First-principles data

VAu2 (I4/mmm, #139) was studied in DFT-LDA (remark: not the ground state), where its energy of formation equals 0.02 eV/atom.
SiGe (Pmma) (at 1 GPa) was studied in WC, where its calculated smallest direct gap equals 0.474 eV.
Within DFT (PBEsol), RbAg2Cl3 (Immm) is found to have a transverse speed of sound in a polycrystal of 1.329 km/s and an elastic Debye temperature of 151.1 K.
Within MACE-MPA-0 (machine-learned potential), Fe2AsPTe2 (P-1) is found to have a transverse speed of sound in a polycrystal of 3.109 km/s and an elastic Debye temperature of 392.6 K.